IrOTi$_{3}$ in No. 140 was studied in DFT (r2SCAN), where its formation energy from the elements equals -1.6 eV per atom.

A (111) slab of L21 GaNi$_{2}$Ta (no spin) was studied in r2SCAN+rVV10, where its surface energy equals 2.4 J/m2.

Within DD-RSH-CAM with spin-orbit coupling, AsSSc in No. 62 is found to have a calculated E$_{g}$ of 0.4 eV.

Within hybrid DFT (HSE06), Bi8VSi7O28 in P1 is found to have a calculated E$_{g}$ of 2.7 eV.

A (001) slab of CdCu$_{2}$Se$_{3}$SiTe in No. 8 was studied in HSE06, as a correction to r2SCAN+rVV10 (remark: from the mean of two faces 0.3 eV apart), where its ionisation energy calculated with HSE06 equals 5.20 eV and its HSE06 electron affinity of the most stable surface equals 3.78 eV.

N$_{4}$WZn$_{3}$ in No. 31 was studied in DFT (r2SCAN), where its energy separation to the next conduction band at the CBM equals 0.29 eV, its minimum splitting between the top two valence bands near the VBM equals 0.42 eV, its hole effective mass in the lightest direction equals 1.29 mₑ, its hole effective mass in the heaviest direction equals 1.76 mₑ, its energy separation between the VBM and the opposite-spin valence band edge equals 0.00 eV and its splitting between the top two valence bands at the VBM equals 0.52 eV.

Within r2SCAN+rVV10, Nb$_{5}$S$_{2}$ in No. 139 is found to have a bulk modulus of 111 GPa.

Within the study of a defect in HSE06 (with r2SCAN's lattice and size correction), the Ti$_{Zr}$ defect in lead zirconate titanate 50/50 in No. 107 is found to have an E$_{C}$ − E$_{D}$ (HSE06) of 3.10 eV and a min(E$_{T}$ − E$_{V}$, E$_{C}$ − E$_{T}$) for the deepest defect level in HSE06 of 0.48 eV.

A neutral Hg vacancy in Hg4BeSe5 in I-4 was studied in r2SCAN+rVV10, where its change in total supercell magnetisation on introducing a vacancy equals 0.00 μ_B.

Within hybrid DFT (HSE06), CuF$_{4}$Sr in No. 140 (remark: the magnetic order is undecided) is found to have a magnetic moment of 0.0 Bohr magnetons per atom.

Within hybrid DFT (HSE06), La8Ga7AlO24 in P-1 is found to have a formation energy from the elements of -2.9 eV per atom.

A (201) slab of BiPtSb in No. 198 was studied in RPBE, where its work function equals 4.2 eV.

Within r2SCANh, PbMg23Zn8S32 in P-42m is found to have a bandgap calculated with spin–orbit coupling (SOC) of 2.79 eV, a crystallographic density D$_{x}$ of 2.71 g/cm³ and a signed distance to the hull of all other phases (positive above) of 52 meV per atom.

CdNa$_{2}$S$_{4}$Si in No. 31 (no spin) was studied in r2SCANh, where its formation energy from the elements equals -1.1 eV per atom.

IrNbTe$_{5}$ in No. 63 was studied in r2SCAN+rVV10, where its formation energy from the elements equals -0.3 eV per atom.

Within r2SCAN0, Hf$_{4}$O$_{32}$RuSr$_{23}$ in No. 65 is found to have a formation energy from the elements of -3.1 eV per atom.